## gaseous n-C6H14, name: hexane
binary-encounter-Bethe (BEB) theory on G0W0 levels//ωB97X-D3(BJ) results
remark: this method missed its lab check
maximum of the total ionization cross section σ$_{ion}$(E) for electron collisions: 17.9 Å²

## aqueous-phase scission of the tantalum–oxygen bond in TaO(OH)$_2$-OTaO(OH)$_2$ (a molecular model for Ta$_2$O$_5$) by the HF$_2$⁻ ion, 2 extra explicit H2O, [etchant] = 1 M, incoming ligand coordinates to the metal first
ωB97M-V/C-PCM//B3LYP-D4 results
remark: this method missed its lab check; the change with temperature is unreliable; the metal has fewer neighbors than in many solids, so may react far more easily than its film; the metal may hold too few waters; ωB97M-V's barriers on metals are below measured ones; forms with a further bridge, which can be much lower, were left out
log10 of the Eyring rate constant per bond (s⁻¹) at 80 °C and 1 M etchant: -0.4

## reaction Sc(Me-amd)3(g) + SiH4(g) → ScSi(s) + 3 C2H4(g) + 6 HCN(g) + 13/2 H2(g), Me-amd: N,N'-dimethylacetamidinate
rev-vdW-DF2 results
remark: this method missed its lab check, putting depositions too far uphill
ΔE$_{elec}$ of reaction: 14.44 eV
Δ$_r$G at 200 °C, p$_i$ = 1 bar for every gas: 3.65 eV
Δ$_r$G at 300 °C, p$_i$ = 1 bar for every gas: 1.76 eV
Δ$_r$G at 400 °C, p$_i$ = 1 bar for every gas: -0.14 eV

## amorphous Ga2O3, Ga atom (bonded to 4 O; 3.20 Å from the defect) at interstitial H (charge -1; as a hydroxyl; nearest metals Ga at 2.5 Å, Ga at 2.5 Å, Ga at 2.7 Å, Ga at 3.2 Å and Ga at 3.2 Å)
LAK on r²SCAN geometries results
remark: such values missed their lab check; a learned potential made the glass; metals trap two of the electrons
C_Q(⁷¹Ga): -16.3 MHz

## SiHCl3 adsorbed on Si-terminated NbSi2(10-12) precovered with 16.9 Nb per nm², 1.53 nm² cell
r²SCAN+rVV10//rev-vdW-DF2 results
remark: the same calculation in rev-vdW-DF2 missed its lab check on clean surfaces; the surface itself rearranges; the layer rearranges into a lower form than its reference; an adsorbed state may be short-lived; it may split as it lands; the layer is metastable
surface binding energy of the adsorbate, E$_b$ (negative if bound): -1.08 eV

## additional He atom in a-Ta$_2$N, in one cell, at the most stable site, with nearby atoms Ta 2.20, N 2.23, N 2.40, N 2.49, Ta 2.78 Å away
DFT-r2SCAN results
remark: a learned potential made the glass
Bader charge on He: -0.08 e
approximate partial volume of He: 9.5 Å³
maximum host-atom displacement d$_{max}$ (found for nitrogen): 0.68 Å

## Re(0001) with 5.7 Cl/nm² on the terrace, etch step *ReO3 + *Cl → ReO3Cl(g) (the Re is an adatom, and takes Cl from the terrace), 1.05 nm² surface cell
RPBE//r²SCAN+rVV10 results
remark: not checked against measurements
ΔE$_{rxn}$ (to separated products): 1.64 eV
surface reaction energy before product desorption: 0.69 eV
energy to desorb the gaseous product: 0.95 eV
reaction energy with the product kept adsorbed in its lowest-energy geometry found: 0.33 eV
product desorption energy, starting from its lowest-energy adsorption mode found: 1.30 eV

## hydrogen-passivated Ge(100)-2×1 surface with one hydrogen atom on each dimer atom, etch step (*Ge)GeH3 + *Ge-H → *Ge + *Ge + GeH4(g) (GeH4 leaving, with a neighbour's H; once the site has reacted with 2 H2), 1.28 nm² surface cell
RPBE//r²SCAN+rVV10 results
remark: r2SCAN+rVV10 missed its lab check on barriers; may include the relief of strain in an etched pit
reverse barrier height measured from the adsorbed product state: 0.67 eV

## reaction Ru(chd)(CO)3* → Ru(chd)(CO)2* + CO* on Al-terminated RuAl(100) precovered with 16.1 H per nm², 1.61 nm² cell, chd: 1,3-cyclohexadiene
harmonic transition-state theory on RPBE//rev-vdW-DF2 results
remark: the saddle has no imaginary mode on a rigid slab; the saddle is mainly another motion than the bond's breaking; may be too fast, as any rise to the separated fragments isn't counted
log₁₀ of the forward rate constant k$_f$ (s⁻¹) at 200 °C: 3.5
log₁₀ of the forward rate constant k$_f$ (s⁻¹) at 300 °C: 4.9
log₁₀ of the forward rate constant k$_f$ (s⁻¹) at 400 °C: 5.8
common logarithm of the reaction probability per surface collision from the gas phase at 300 °C, layer blocking not included: -15.9

## diffusion of the pair of substitutional Sb and a vacancy on Si sites along the (011) twin boundary in MnP-type NiSi
RPBE results
remark: not checked against measurements
point-defect segregation energy from bulk NiSi (negative if exothermic): -0.24 eV

## Fe(110) with a single adatom, reaction Fe* + CH3COOH(g) → Fe(CH3COO)* + 0.5 H2(g) at the added Fe atom (originally bonded to 4 Fe), 1.44 nm² surface cell
r²SCAN+rVV10 results
remark: not checked against measurements; a state may be metastable
ligand uptake energy (negative = exothermic): -2.13 eV

## hexagonal boron nitride, C atom occupying a N lattice site adjacent to a C atom occupying a B lattice site, at the measured lattice, charge +1, spin 1/2, about C2v symmetry, nucleus: C with 2 N at 1.36 Å and 1 C at 1.43 Å, part of the defect, 1.43 Å from the atom with the most spin
DFT-HSE06 results
isotropic ¹³C hyperfine coupling constant: -24.6 MHz
dipolar part of the ¹³C hyperfine interaction, (A∥ − A$_{iso}$)/2: -1.15 MHz
N↑ − N↓ in the atom's Voronoi cell: 0.023 electrons
s-orbital spin population in the atom's PAW sphere: -0.003 electrons
PAW-sphere p spin population of the atom: -0.005 electrons

## OsAl (space group Pm$\bar{3}$m), Ag diffusing by the vacancy mechanism, on the Al sublattice, in a pair with one Al vacancy
optB86b-vdW on r²SCAN geometries results
remark: not checked against measurements; in the lowest pair an atom of Os has filled the Al vacancy and left its own site empty
solute–vacancy binding energy (positive = attractive): 0.60 eV

## a-InGaZnO (In:Ga:Zn = 3:2:1), O atom (bonded to 1 In and 2 Ga at 1.83 to 2.27 Å), defect-free quenched configuration #4
HSE06 on r²SCAN geometries results
remark: such values missed their lab check; a learned potential made the glass
¹⁷O QCC (C_Q): -5.80 MHz

## organosilicate glass (SiCOH) with one methyl group to three Si (modelled as Si30C10O55H30), reaction Si-O + HBr → Si-Br + H-O of one molecule with one Si-O bond, at one 1.65 Å bond picked for a low transition state, with the attacked Si bonded to 3 O and 1 C, and the leaving O to 2 Si at an angle of 122° to the bond
PBE0-D3(BJ) on r²SCAN+rVV10 geometries results
remark: not checked against measurements; the glass is a bond-switching model
energy of the molecular precursor state relative to the gas-phase molecule plus the empty glass: -0.48 eV

## a-InGaZnO (In:Ga:Zn = 2:1:2), O atom (bonded to 2 In and 1 Ga; 3.26 Å from the defect) at an O vacancy holding one H (charge +1; as H on metal; the missing O was bonded to 3 In and 1 Zn; nearest metals In at 1.8 Å, Zn at 2.0 Å, In at 2.2 Å, Ga at 3.5 Å and Zn at 3.7 Å)
DFT-r2SCAN results
remark: such values missed their lab check; a learned potential made the glass; includes a lasting rearrangement of the glass
¹⁷O QCC (C_Q): 5.48 MHz
quadrupole asymmetry parameter η: 0.43

## the transition state for diffusion of O into the Si-terminated ZrSi2(021) surface, axes c < a < b, 1.6 O atoms/nm², between its most stable site up to 2.58 Å deep and that 2.58 to 5.16 Å deep
rev-vdW-DF2 results
vertical offset of O above the highest atoms of the clean substrate: -3.48 Å
O–Si nearest-neighbour distance: 1.67 Å
O–Zr nearest-neighbour distance: 2.08 Å
Bader charge on O: -1.56 e

## rutile SnO2 (space group P42/mnm), Co on Sn's site, neutral, 1 unpaired electron, averaged over directions
r²SCAN + T-matrix and Boltzmann transport results
remark: this method missed its lab check; leaves out scattering by the defect's spin or reorientation
lattice thermal conductivity (LTC) with 1 × 10^17 defects/cm^3 at T = 300 K: 47.1 W/m-K
κ$_{ph}$ (T = 300 K, n$_{def}$ = 1 × 10¹⁸ cm⁻³): 47.0 W/m-K
phonon thermal conductivity at 300 K and a defect density of 1 × 10¹⁹ cm⁻³: 46.1 W/m-K
k$_{ph}$ (300 K, defect conc. 1e20 cm⁻³): 39.4 W/m-K
κ$_{ph}$ (T = 300 K, n$_{def}$ = 1 × 10²¹ cm⁻³): 22.5 W/m-K

## AuAl2 (space group Fm-3m), free-standing 1.49 nm thick (110) film, 7 atomic layers
RPBE on rescaled r²SCAN geometries results
remark: not checked against measurements
energy ΔE above the bulk crystalline phase (T = 0 K): 0.160 eV per atom
excess energy normalized by the nominal surface area at 0 K: 1.02 J/m²

## splitting of the silicon–oxygen bond in Si(OH)$_3$-OH by the joint action of H$_3$PO$_4$ and the H$_3$O⁺ cation in water, extra explicit H2O: 3, etchant: 1 mol/L, preassociated, mechanism: associative, path: alternative to lowest found
r²SCAN-D4/SMD//B3LYP-D4 results
remark: this method missed its lab check
largest free energy barrier at 25 °C measured from the reactants or any preceding minimum: 61.6 kJ/mol

## [Ru(NO$_3$)$_2$(H$_2$O)$_4$] (solvent: water), octahedral, singlet, ligand bound by 2 O; ligand, in any protonation state: nitrate
B3LYP-D4/C-PCM with no outer waters results
maximum harmonic vibrational wavenumber: 3798 cm^-1

## α-Al2O3 (space group R-3c), Ca on Al's site next to interstitial Cu, charge +2, spin 1, about C1 symmetry, nucleus: O with 4 Al at 1.90 to 2.14 Å and 1 Cu at 1.92 Å, 1.92 Å from the atom with the most spin
DD-PBE0 on HSE06 geometries results
isotropic hyperfine parameter a for ¹⁷O: -20.0 MHz
electron–nuclear dipolar coupling constant T for ¹⁷O (A∥ = A$_{iso}$ + 2T): -14.1 MHz
¹⁷O nuclear quadrupole coupling e²Qq/h: -3.07 MHz
N↑ − N↓ in the atom's Voronoi cell: 0.144 electrons

## a-InGaZnO (In:Ga:Zn = 2:1:3), In atom (with a share of the trapped electrons; neighbours O at 2.11, 2.19, 2.26 and 2.57 Å; nearest metal Zn at 2.57 Å; 1.8 Å from the defect) at an O vacancy holding one H (charge -1; as H on metal; the missing O was bonded to 1 In and 2 Zn; nearest metals Zn at 1.2 Å, In at 1.8 Å, Zn at 2.0 Å, Zn at 3.2 Å and Zn at 3.3 Å)
DFT-r2SCAN results
remark: such values missed their lab check, which had only other elements; a learned potential made the glass; it may ionize in a larger cell; metals trap two of the electrons, and in HSE06 such forms are almost never as stable as charge +1
indium-115 quadrupolar coupling C_Q: 431 MHz
quadrupole asymmetry parameter η: 0.78

## wurtzite gallium(III) nitride, Ga vacancy adjacent to an O atom occupying a N lattice site, N↑ − N↓ equivalent to 1 μB at q = -1 and 0 μB at q = -2
HISS + one-dimensional multiphonon theory with HSE06 coupling results
remark: other routes probably dominate; such values missed their lab check badly, and real capture can be far faster
σ$_n$ (direct multiphonon, 300 K, q = -1): 5.8e-23 cm²